DFT results

| formula | method | remark | reaction energy with each species adsorbed separately [eV] |
|---|---|---|---|
| loss of the last ligand from Al(N(CH₃)₂)* to form Al* and N(CH₃)₂* on W(110) | r2SCAN+rVV10//rev-vdW-DF2 | this method puts whole depositions too far uphill | -0.16 |